First-principles data

formula & functional & remark & result \\
\hline
crystalline NbTiC$_{2}$/amorphous hafnium oxide, interfacial oxygen 4.5 nm⁻² & r2SCAN & a learned potential made the glass & vacuum work function of the separated metal slab 5.059 eV \\
R-3m Ti5Al2C3(0001) on Fm-3m Rh(111) & r²SCAN+rVV10 & - & work of separation 5.84 J/m²; closest atomic contact across the interface 2.39 Å; work function difference (Ti$_{5}$Al$_{2}$C$_{3}$ minus Rh) -0.45 eV \\